First-principles data

With r2SCAN0, we obtain for Zr4TeSSe6 [Pm] (remark: doubtful: it includes the strain energy of another functional's geometry) a Zr₂SSe₃–Zr₂TeSe₃ mixing energy (Pmn21 endmembers as reference) of 2.893 meV per atom.